Rb2NaTmCl6 (space group Fm-3m) / r²SCAN0 / formation energy: -2.47 eV/atom
Cu3SnS5 (space group R3m, #160) / PBEsol / formation energy: -0.32 eV/atom
kröhnkite-type Na2Cd(SO4)2·2H2O / r²SCAN+rVV10 / formation energy: -1.59 eV/atom
Ni3Pb2S2 (space group R-3m, #166) / r²SCAN+rVV10 / formation energy: -0.39 eV/atom
Pb2Al2Sb2Te3 (space group R-3m, #166) / r²SCAN+rVV10 / formation energy: -0.31 eV/atom
Ti3C2O2 (space group P-3m1, #164) / r²SCAN+rVV10 / formation energy: -1.91 eV/atom
cubic perovskite BaMoO3 / PBE / formation energy: -2.38 eV/atom; vs experiment: formation enthalpy -1234 kJ/mol
CsCoFeO4 (space group P312, #149) / r²SCAN+U / formation energy: -1.43 eV/atom
BaTe2O7 (space group P2/c, #13) / r2SCAN / formation energy: -1.55 eV/atom
Zn8(ClO4)(NO3)15 (space group R3, #146) / r²SCAN+rVV10 / formation energy: -0.60 eV/atom
PbMg2MoO6 (space group Cmcm, #63) / r²SCANh / formation energy: -2.28 eV/atom
TlCoMn3O8 (space group P-3m1) / r²SCAN+rVV10 / formation energy: -1.79 eV/atom
SbPO4 (space group P21/m) / r2SCAN / formation energy: -2.02 eV/atom
Na2PuF6 (space group P-3) / r2SCAN / formation energy: -3.56 eV/atom
Na2CdSe2 (space group P3m1, #156) / r2SCAN / formation energy: -1.06 eV/atom
ordered Ba0.5Ca0.5I2 (space group P2_12_12_1, #19) / HSEsol / formation energy: -1.87 eV/atom
LuAuGe (space group P6_3mc, #186) / r2SCAN / formation energy: -0.77 eV/atom
MnRu2O4 (space group I41md) / r²SCAN+U / formation energy: -1.30 eV/atom
FeO (space group P-1) / r2SCAN / formation energy: -1.26 eV/atom; vs experiment: FeO (Fm-3m): formation enthalpy -1.401 eV/atom (298 K)
Lu3Pt3AlSi2 (space group P-62m, #189) / PBE / formation energy: -1.12 eV/atom
ThTiO4 (space group I41/a) / HSE06 / formation energy: -3.60 eV/atom
InHf2NbO8 (space group P2, #3) / r²SCANh / formation energy: -3.14 eV/atom
Ca3LuSb3 (space group R3c) / r²SCAN+rVV10 / formation energy: -1.25 eV/atom
Mn2BS4 (space group Fd-3m, #227) / PBE / formation energy: -0.37 eV/atom